Computed values

TiO2 glass, reaction Ti-O + CH3OH → Ti-OCH3 + H-O of one molecule with one Ti-O bond, state: before adding the molecule, site: one bond picked for low E_TS, r = 1.84 Å, attacked Ti coordination: 6 O, leaving O coordination: 2 Ti at 101° to the bond by r²SCAN+rVV10 (remark: a learned potential made the glass) -> Bader charge of the attacked Ti 2.30 e, Bader charge of the leaving O -1.14 e